Within r²SCAN, the (100) surface plane of Cr₃Rh₄ [C2/m, monoclinic] (8.2 Å thick) (remark: doubtful: the cells may be in different spin or electronic states, so their differences needn't come from the stated change) is found to have a surface energy γ of 1.82 J/m².
Hg substituting for In in Nb3In [P4/mmm] (1 in 8) was studied in optB88-vdW (remark: doubtful: it includes the strain energy of another functional's geometry), where its substitutional energy equals 0.34 eV.
The (001) surface plane of Pt₅PdCu₆ [P2/m, monoclinic] (13.0 Å thick) was studied in r2SCAN+D3(BJ)-ATM, where its surface energy γ equals 1.82 J/m².
Within r2SCAN+rVV10, a Co-on-Pt substitution (next to 4 Cu and 8 Pt) in WPt₆Cu [P4/mmm, tetragonal] (on 1 of 24 sublattice sites) is found to have a DOS within ~0.4 eV of EF of 0.604 states/eV per atom, an electron spin polarization in an energy window around EF of -5.71 %, a total magnetization of the cell of 2.744 μ_B and a maximum site-projected spin moment of 2.269 μ_B.